Calculated properties

| formula | symmetry | method | mean distance from Sb to its 8 nearest neighbours [Å] |
|---|---|---|---|
| monoclinic Ba₅Sb₂O₂ | C2/m | HSE06 | 3.652 |